First-principles data

1. MoP4 [C2/c]: r2SCAN meta-GGA calculated bandgap energy 0.00 eV
2. Zn2GeSiN4 [P21], (001) surface: r2SCAN meta-GGA CBM depth below vacuum (semi-local functional) 3.33 eV, IE (semilocal DFT) 6.48 eV
3. Pt2Au3 [R-3m]: r2SCAN meta-GGA atomic volume 16.5 Å³ per atom
4. tetragonal Ba3V2O7 [I4/mmm]: HSE06 hybrid DFT atomic volume 13.9 Å³ per atom
5. monoclinic VSCl [C2/m], (100) facet: r²SCAN+rVV10 E_surf 0.14 J/m^2
6. triclinic Sc11Ta3O24 [P1]: HSE06 hybrid DFT calculated direct band gap 5.48 eV, calculated electronic band gap Eg with SOC included 5.43 eV
7. tetragonal Ba24OsV7O40 [I-4m2]: r²SCAN+U atomic volume 17.6 Å³ per atom
8. Ag2CuAsS4 [I-4]: r²SCAN+rVV10 enthalpy of formation -0.19 eV atom⁻¹
9. orthorhombic PbCu2Te3 [Imm2]: r²SCANh calculated bandgap energy 0.00 eV
10. tetragonal Ta4BeGe [P4/mcc]: r2SCAN meta-GGA atomic volume 15.7 Å³ per atom
11. trirutile zinc antimonate, (101) facet: r2SCAN meta-GGA E_surf 1.43 J/m^2
12. triclinic Cu16CoIn7O32 [P1]: r²SCAN+U bulk modulus B0 168 GPa
13. rhombohedral Nb3Mo3SnSi [R3], (11-23) facet: r2SCAN meta-GGA E_surf 2.48 J/m^2
14. tetragonal CuAu8 [I4/mmm], (110) facet: r2SCAN meta-GGA WF 5.04 eV
15. monoclinic CaHo2Te2Se2 [P2/m]: r²SCAN+rVV10 crystal density 6.02 g/cm³, formation energy with respect to competing phases 26 meV/atom
16. rhombohedral BiSc(BO3)2 [R-3], (10-14) facet: r²SCAN+rVV10 E_surf 0.79 J/m^2